DFT results

Within r²SCAN+rVV10, an intermetallic InBi(102) slab [No. 129] is found to have a surface energy γ of 0.4 J/m^2.
Within DFT (PBEsol), yttrium silicide (Y2Si3) [No. 2] (elements: metals) (remark: another defect is cheaper) is found to have a lowest antisite pair formation energy of 2.58 eV.